Simulation summary

## SrPb₂MgNb₂O₉ (P3̄m1, No. 164)
PW91 results
remark: doubtful: it includes the strain energy of another functional's geometry
energy of mixing from Sr3MgNb2O9 and Pb3MgNb2O9 in the P-3m1 structure: -2.380 meV/atom

## Na₂BrF (P4/mmm, No. 123), point defect Cl(Br), on 1 of 8 sublattice sites
HSE06@PBE results
theoretical widest gap near the Fermi level: 5.900 eV
theoretical gap between filled and empty levels: 5.900 eV

## Ge₂Al₂S₅ (P3̄m1, No. 164), ultrathin sheet, 2-layer slab
rev-vdW-DF2 results
cleavage energy: 0.31 J/m2

## TiCrC₂ (titanium chromium carbide) (R3̄m, No. 166), (112̄0) facet, d_slab = 8.8 Å
r²SCAN results
remark: doubtful
work function: 4.39 eV

## YCu (Pm-3m)
AM05 results
volume: 19.9 Å³/atom

## LuScS₂ (lutetium scandium sulfide) (P4/mmm, No. 123)
MACE-MPA-0 (machine-learned potential) results
volume: 18.8 Å³/atom

## body-centered tetragonal ZnO, point defect Liᵢ⁰, 32-atom host supercell
r²SCAN results
largest shift of a host atom: 0.306 Å

## rock salt MgS(001) surface, d_slab = 15.5 Å
PBEsol results
electron affinity: 2.72 eV